## (100)-oriented BaFeSi3 surface (I4mm), 12.7 Å thick
MACE-MPA-0 (machine-learned potential) results
specific surface energy: 0.85 J/m2

## (111)-oriented Ni6In2N surface (Fm-3m), 17.3 Å thick
DFT-HSE06 results
remark: doubtful: it includes the strain energy of another functional's geometry
specific surface energy: 1.43 J/m2

## (11-20)-oriented NbAuSe2 surface (P6_3/mmc), 8.5 Å thick
DFT-PBEsol results
specific surface energy: 0.98 J/m2

## Ca2AlF8 (C2/m), (100) surface, 8.8 Å film
r²SCAN+D3(BJ)-ATM results
specific surface energy: 0.75 J/m2

## (100)-oriented RuCoNi surface (C2/m), 20.9 Å thick
MACE-MPA-0 (machine-learned potential) results
specific surface energy: 2.49 J/m2

## (10-10)-oriented CaAuAl surface (P-62m), 18.5 Å thick
DFT-r2SCAN results
specific surface energy: 0.92 J/m2

## (001)-oriented Ce2Br5 surface (P2_1/m), 13.4 Å thick
DFT-PBEsol results
specific surface energy: 0.13 J/m2

## cerium disulfide (CeS2) (P4/nmm), (100)-oriented surface, 4.0 Å thick
r²SCAN+SOC results
remark: doubtful: it includes the strain energy of another functional's geometry
specific surface energy: 0.12 J/m2

## (110)-oriented MoIr surface (P4/mmm), 9.7 Å thick
DFT-HSE06 results
remark: doubtful: it includes the strain energy of another functional's geometry
specific surface energy: 3.60 J/m2

## (001)-oriented AgAuCuSn surface (P2_1/m), 10.4 Å thick
PET-OMAD-S (machine-learned potential) results
specific surface energy: 0.63 J/m2

## TaMoN (P4/nmm), (110) surface, 8.7 Å film
r²SCAN+SOC results
specific surface energy: 2.56 J/m2

## MnFe2Ni3 (P4/nmm), (100) surface, 10.4 Å film
MEAM (force field) results
specific surface energy: 1.98 J/m2

## dicalcium plumbide (Ca2Pb) (Pnma), (100)-oriented surface, 18.4 Å thick
PET-OMat-S+D3(BJ) (machine-learned potential) results
specific surface energy: 0.77 J/m2

## (10-10)-oriented Ti2TaZn6 surface (P6/mmm), 6.3 Å thick
DFT-r2SCAN results
specific surface energy: 1.79 J/m2

## (110)-oriented L21 ZrPd2In surface, 6.9 Å thick
PET-OMAD-S (machine-learned potential) results
specific surface energy: 1.40 J/m2

## (100)-oriented MoIr4Cu3Al4 surface (C2), 8.1 Å thick
r²SCAN+SOC results
remark: doubtful: it includes the strain energy of another functional's geometry
specific surface energy: 2.25 J/m2

## (10-11)-oriented SrZn2 surface (P6/mmm), 14.2 Å thick
DFT-PBEsol results
specific surface energy: 0.63 J/m2

## UCdO4 (Cmmm), (010) surface, 7.1 Å film
DFT-PBEsol results
specific surface energy: 0.30 J/m2

## BaAgBiSe3 (P21/m), (010) surface, 4.3 Å film
r²SCAN+D3(BJ)+SOC results
remark: doubtful: it includes the strain energy of another functional's geometry
specific surface energy: 0.52 J/m2

## K2NbCl2Br4 (C2/m), (001) surface, 17.7 Å film
DFT-r2SCAN results
remark: doubtful: the cell may not be fully relaxed
specific surface energy: 0.09 J/m2

## Tl2PtCl4Br2 (I4/mmm), (101) surface, 5.7 Å film
HISS results
remark: doubtful: it includes the strain energy of another functional's geometry
specific surface energy: 0.04 J/m2

## (110)-oriented Ti2TaNi surface (P4/mmm), 4.2 Å thick
MACE-MPA-0 (machine-learned potential) results
specific surface energy: 1.87 J/m2

## (010)-oriented Sr4O3F2 surface (C2/m), 7.2 Å thick
optPBE-vdW results
remark: doubtful: it includes the strain energy of another functional's geometry
specific surface energy: 1.06 J/m2

## (10-10)-oriented TaNbW4 surface (P-3m1), 11.7 Å thick
DFT (LDA) results
remark: doubtful: it includes the strain energy of another functional's geometry
specific surface energy: 3.91 J/m2